Calculated properties

1. AgGaSi (F-43m, No. 216): DFT (PBE) average volume per atom 19.1 Å³/atom
2. VWCP (R3m, No. 160): PET-OMAD-S (machine-learned potential) average volume per atom 11.9 Å³/atom
3. ordered GaP0.75As0.25 (Amm2, No. 38), uniaxial [100] strain of +1.5%: GFN1-xTB (tight binding) average volume per atom 23.0 Å³/atom
4. GeSi2N4 (P21/m, No. 11), -2% biaxial strain parallel to (001): PET-OMat-S (machine-learned potential) average volume per atom 11.0 Å³/atom
5. TaNbSe5 (I4mm, No. 107): DFT (PBE) average volume per atom 40.1 Å³/atom
6. LiScCoH5 (P4/nmm), +1.5% biaxial strain in the (001) plane: PET-OMat-S (machine-learned potential) average volume per atom 8.5 Å³/atom
7. CaGa2P2 (P63/mmc, No. 194): DFT (r2SCAN) average volume per atom 20.9 Å³/atom
8. ordered W0.5Mo0.5O3 (Pm, No. 6), +1.5% biaxial strain parallel to (001): rVV10 average volume per atom 13.0 Å³/atom